Simulation summary

L12 Rh$_3$V by r2SCAN (remark: not checked against measurements) → ρ₀λ product (constant mean free path approximation) 9.27 ×10⁻¹⁶ Ω m²